{"formula": "thermal ALD of RhAl on Al/Rh-terminated RhAl(110) from Rh(CH2CHCH2)3, then AlH(CH3)2", "case": "doses: 10 Pa for 2 s then 100 Pa for 10 s, with 5 s purges", "xc": "a mean-field microkinetic model on optB88-vdW//rev-vdW-DF2 (worse than guessing on published processes)", "remark": "this model missed its lab check; the model has no sink for the precursor's carbon, so any that stays limits growth; no growth of RhAl, with solid C favoured; that may be false, as this functional puts deposition too far uphill; not yet steady", "net GPC (Al, 200 °C) [atoms/nm²]": 0.011, "net GPC (Rh, 200 °C) [atoms/nm²]": 0.00}
{"formula": "Si–Si bond scission by aqueous OH⁻ in SiH2(OH)-Si(GeH3)3 (SiGe cluster model)", "case": "3 further explicit waters, etchant at 1 mol/L, associative path", "xc": "LC-ωPBE-D3(BJ)/SMD//B3LYP-D4", "remark": "this method missed its lab check; the change with temperature is unreliable", "log10(k_Eyring/s⁻¹) per bond at 80 °C with 1 mol/L etchant": 4.1}
{"formula": "SiH3CH2CHCH2* dissociation to SiH2CH2CHCH2* + H* on Si-terminated PtSi(011) (cell axes ordered b < a < c)", "xc": "harmonic transition-state theory on rev-vdW-DF2", "remark": "this method missed its lab check on barriers; the saddle has no imaginary mode on a rigid slab; the barrier may be too low, as DFT didn't follow the whole path", "log10 k_fwd (s⁻¹) at 200 °C": 8.2, "log10 k_fwd (s⁻¹) at 300 °C": 8.7, "log10 k_fwd (s⁻¹) at 400 °C": 9.1, "log10 of the reverse rate constant in s⁻¹ at 300 °C, per site at unit coverages": 1.3, "log10 of the reaction probability per incident gas molecule at 300 °C": 0.0}
{"formula": "Si(100)-(2×1) with one Cl on each dimer atom and adsorbed SiH2", "case": "coverage 0.85 per nm², intact", "xc": "r²SCAN+rVV10", "remark": "at best metastable, as a reacted form is lower in r2SCAN+rVV10", "net charge of the adsorbed species by Bader partitioning [e]": 0.11, "vacuum level shift upon adsorption [eV]": -0.09}
{"formula": "a-SiCN:H with 39 at.% H (modeled as Si36N22C28H54)", "case": "reaction Si-N + NH3 → Si-NH2 + H-N of one molecule with one Si-N bond, at one 1.77 Å bond picked as typical, with the attacked Si bonded to 1 N and 3 C, and the leaving N to 3 Si at angles of 113° and 119° to the bond", "xc": "r²SCAN on r²SCAN+rVV10 geometries", "remark": "the same calculation in r2SCAN+rVV10 missed its lab check on reaction energies; the glass is a bond-switching model", "energy of reaction from the separated gas molecule and glass, negative when energetically favored [eV]": 1.38}
{"formula": "Pd2Si", "sg": "P-62m", "case": "palladium–silicon divacancy", "xc": "PBEsol + transition-state theory with r²SCAN vibrations", "remark": "the same calculation in r2SCAN missed its lab check on diffusion in compounds; the vibrations may not be converged with the k-points; a lower path may exist; may depend on the cell's size; the crystal distorts easily, so it may depend on the cell; may be far off, as the crystal is nearly unstable", "log10 of the basal-plane defect diffusion coefficient in cm²/s at 300 °C": -9.9}
{"formula": "reduced-density amorphous InGaZnO4 (ρ = 4.75 g cm⁻³)", "case": "Zn atom (bonded to 4 O; 3.54 Å from the defect) at an O vacancy (charge 0; the missing O was bonded to 1 In, 1 Ga and 1 Zn; nearest metals In at 1.5 Å, Zn at 1.7 Å, Ga at 2.7 Å, Zn at 2.9 Å and Zn at 3.5 Å)", "xc": "HSE06 on r²SCAN geometries", "remark": "such values missed their lab check; a learned potential made the glass; includes a lasting rearrangement of the glass", "⁶⁷Zn C_Q [MHz]": -27.4}
{"formula": "gas-phase abstraction from ZnCl2 by CH3 to form ZnCl and CH3Cl", "xc": "ωB97X-D3(BJ)", "r(Zn–Cl) of the reacting bond in the first reactant [Å]": 2.08, "BO_Mayer(Zn–Cl) of the reacting bond in reactant 1": 1.10, "Zn partial charge in the first reactant (Hirshfeld scheme) [e]": 0.56}
{"formula": "rutile TiO2 with 1 Sc for Ti and 1 Ta for Ti in 16 formula units", "case": "lowest arrangement found, stress-free, space group Fmm2, the ideal rutile cell's axes a ≤ b, single domain at 0 K and fixed strain", "xc": "DFT (LDA)", "remark": "the same calculation in r2SCAN+rVV10 missed its lab check; functionals disagree over twofold along one direction; functionals disagree on how polar it is; undoped rutile TiO2 comes out much too soft", "lowest principal static dielectric constant": 333, "middle eigenvalue of the static dielectric tensor": 378, "max. principal static k-value": 940}
{"formula": "gaseous BBr2(SH)⁻", "case": "doublet, anion of: dibromo(sulfanyl)borane", "xc": "ωB97X-D3(BJ)", "E_ZPE [eV]": 0.362, "harmonic frequency of the softest vibrational mode [cm-1]": 112, "highest harmonic frequency [cm-1]": 2588}
{"formula": "Zr-alloyed polar Pca2₁ HfO2 with Zr on 75% of cation sites", "case": "stress-free, one quasi-random Zr24Hf8O64 cell, single domain, axis 1 the long one and 3 along the polarization as counted from fluorite", "xc": "DFT (r2SCAN)", "remark": "not checked against measurements", "e33 [C/m2]": -1.43, "e31 [C/m2]": -1.91, "e32 [C/m2]": -1.77, "e15 [C/m2]": -0.30, "e24 [C/m2]": 0.71}
{"formula": "Si4O5N2/Si(001) interface", "case": "Si dangling bond (backed by three Si, a centre of the Pb family) near the interface, 0.9 Å into the Si from interface 1, total charge +1, reaction: Si-H → bare Si + H in a nearby bond", "xc": "HISS", "remark": "one path at one site in one model; the products have a lower arrangement; the same calculation in HSE06 missed its lab check", "reverse activation energy [eV]": 0.54}
{"formula": "SiH2(NMe2)2 adsorbed on hydroxylated monoclinic ZrO2(-111), with 4.5 bridging OH per nm²", "case": "coverage 0.75 per nm², intact", "xc": "r²SCAN+rVV10", "remark": "a bond of the surface opens", "net charge of the adsorbed species by Bader partitioning [e]": 0.29, "vacuum level shift upon adsorption [eV]": -0.14}
{"formula": "dissociation of adsorbed CH3CCH2 into adsorbed CH2CCH2 and H on the Ni/Si-terminated NiSi(111) surface", "xc": "harmonic transition-state theory on optB88-vdW//rev-vdW-DF2", "remark": "the same calculation in rev-vdW-DF2 missed its lab check on barriers", "log10 k_fwd (s⁻¹) at 200 °C": -2.4, "log10 k_fwd (s⁻¹) at 300 °C": 0.3, "log10 k_fwd (s⁻¹) at 400 °C": 2.2, "log10 of the reverse rate constant in s⁻¹ at 300 °C, per site at unit coverages": 2.0}
{"formula": "Ta2Be", "sg": "I4/mcm", "case": "(110) top surface, current in that plane and perpendicular to [001], single crystal with fully diffuse surfaces", "xc": "r²SCAN + a Boltzmann size-effect model", "remark": "not checked against measurements; its bulk resistivity comes from a calculation that missed its lab check", "295 K resistivity of a 5 nm-thick film [uOhm cm]": 52.5, "295 K resistivity of a 10 nm-thick film [uOhm cm]": 44.0, "295 K resistivity of a 20 nm-thick film [uOhm cm]": 39.8}
{"formula": "gaseous ReMe4⁺", "case": "cation of: tetramethylrhenium", "xc": "ωB97M-V//ωB97X-D3(BJ)", "ground-state multiplicity": 3}
{"formula": "a free-standing (010) film of 8 cation layers cut from polar orthorhombic (Pca21) HfO2", "case": "polar axis c, in-plane lattice relaxed, with areas as cut, bare", "xc": "LDA on r²SCAN+rVV10 geometries", "remark": "not checked against measurements", "surface formation energy (mean of both faces) [J/m2]": 2.13, "E_rel (reference: bulk monoclinic P21/c) [meV per cation]": 486.2, "bulk energy of the parent phase with respect to monoclinic P21/c bulk [meV per cation]": 48.6, "vacuum-level difference ΔE_vac between the two sides (absolute value) [eV]": 0.00}
{"formula": "adsorbed SiH2 on bare Ru(0001)", "case": "coverage 0.99 per nm², intact", "xc": "r²SCAN+rVV10", "remark": "partly dissociated, with a bond stretched by over 18%; at best metastable, as a reacted form is lower in r2SCAN+rVV10", "energy cost of deforming the surface to its adsorbed geometry [eV]": 0.14, "adsorbate preparation energy [eV]": 0.42, "interaction energy between the distorted adsorbate and distorted surface [eV]": -5.62, "nonlocal dispersion contribution to the adsorption energy [eV]": -0.26, "ΔE_ZPE on adsorption [eV]": 0.11, "highest harmonic vibrational frequency of the adsorbate [cm-1]": 2186}
{"formula": "amorphous InGaZnO_x (In/Ga/Zn molar ratio 2/2/1)", "case": "O atom (bonded to 1 In, 1 Ga and 1 Zn; 2.88 Å from the defect) at interstitial H (charge -1; as a hydroxyl; nearest metals Zn at 2.4 Å, Zn at 2.5 Å, In at 2.8 Å, In at 2.9 Å and In at 2.9 Å)", "xc": "HSE06 on r²SCAN geometries", "remark": "such values missed their lab check; a learned potential made the glass; metals trap two of the electrons, and in HSE06 such forms are almost never as stable as charge +1; includes a lasting rearrangement of the glass", "electric quadrupole coupling constant C_Q of the O-17 nucleus [MHz]": 5.67}
{"formula": "first transition state in the aqueous cleavage of the Si-O bond of Si(CH3)(OH)2-OSi(OH)3 (a cluster model of a low-k organosilicate) by HF with H3O⁺", "case": "3 further explicit waters, etchant at 1 mol/L, its parts already together, associative path; at this point: Si-F forms and 2 H transfers", "xc": "ωB97M-V/SMD//B3LYP-D4", "Wiberg bond index of the Si–O bond to the leaving group": 0.70, "q_IAO(central Si) [e]": 1.83, "IAO charge q(O) of the leaving atom [e]": -1.01, "Si-F WBO (bond being formed)": 0.21}
{"formula": "Ir (111), bare", "case": "RuO4 adsorbed, 1.02 nm² cell", "xc": "rev-vdW-DF2//r²SCAN+rVV10", "remark": "this method missed its lab check on desorption; a lower, reacted state exists", "molecular E_ads, negative for exothermic adsorption [eV]": -2.81}
{"formula": "amorphous InGaZnO_x (In/Ga/Zn molar ratio 10/1/1)", "case": "Ga atom (bonded to 4 O; 2.35 Å from the defect) at interstitial H (charge -1; as a hydroxyl; nearest metals Ga at 2.4 Å, In at 2.4 Å, Zn at 2.6 Å, In at 2.8 Å and In at 3.1 Å)", "xc": "DFT (r2SCAN)", "remark": "not checked against measurements; a learned potential made the glass; metals trap two of the electrons, and in HSE06 such forms are almost never as stable as charge +1; includes a lasting rearrangement of the glass; without the cell's charged background, about 0.2 eV higher per unit of positive charge; with the core hole its sign may differ", "ΔEB(Ga 1s, initial state) with respect to the pristine-film Ga average [eV]": 0.06, "initial-state Ga 1s core-level binding energy shift relative to the same atom in the defect-free structure [eV]": 0.17}
{"formula": "Rh3Te4", "sg": "C2/m", "case": "r2SCAN structure, axes b < c < a", "xc": "r²SCAN+SOC + Boltzmann transport with a constant mean free path", "remark": "the same calculation in r2SCAN missed its lab check", "295 K Hall concentration (unsigned, from the mean Hall coefficient) [×10²² cm⁻³]": 1.32, "carrier Hall mobility normalised to a mean free path of 1 nm at 295 K [cm2/V·s]": 2.05}
{"formula": "gas-phase dissociative ionization e⁻ + InMe2(SiH3) → InMe2 + SiH3⁺ + 2 e⁻", "xc": "ωB97M-V//ωB97X-D3(BJ)", "remark": "not checked against measurements", "thermochemical threshold at 0 K [eV]": 10.68}